Computed values

GGA-PBE predicts that Sc2InAlGaN5 (space group Imm2) (remark: doubtful: it includes the strain energy of another functional's geometry) has a mixing enthalpy with respect to Imm2 Sc₂InAl₂N₅ and Imm2 Sc₂InGa₂N₅ of 4.074 meV/atom.